DFT results

Within r2SCAN-D4//ωB97X-D3(BJ), the gas-phase dissociative electron attachment e⁻ + AsCl2(NEtMe) → AsCl2⁻ + NEtMe (remark: not checked against measurements; a ground state's spin is unsure) is found to have a thermochemical threshold at 0 K of 0.71 eV.
The point defect Ca_Al in sapphire (Al2O3) (spin-polarized, total moment 3 μB at charge state +2 and 2 μB at charge state +1) was studied in HISS + one-dimensional multiphonon theory with HSE06 coupling (remark: the spin is unsure; such values missed their lab check badly, and real capture can be far faster), where its hole capture cross-section σp at 300 K via direct multiphonon emission, defect charge q = +1 before capture equals 5.1e-20 cm².